Computed values

HSE run on Mg₄Bi₂AsPO₁₂ (space group Amm2), at p = 3 GPa finished: calculated bandgap energy = 5.00 eV
HISS run on Hf₂GaSb₃ (space group P4̄m2), at p = 4.5 GPa finished: calculated bandgap energy = 0.00 eV
GGA-PBEsol run on FeGa₂ (space group Fddd) (remark: doubtful: the gap is so narrow that the bands may be crossed or inverted) finished: calculated bandgap energy = 0.11 eV
HSE run on MgAuZn₂Se₄ (space group I4̄2m), (001) in-plane biaxial strain of +1.2% finished: calculated bandgap energy = 0.00 eV
AM05 run on Sr₂AgO₂Br (space group R3̄m) finished: calculated bandgap energy = 2.81 eV
WC run on AlInGa₂S₄Se₂ (space group P1) finished: calculated bandgap energy = 0.60 eV
HSE run on YRhTe (space group F4̄3m) finished: calculated bandgap energy = 0.86 eV
HSE run on CaHgF₄ (space group P4/mmm) finished: calculated bandgap energy = 4.22 eV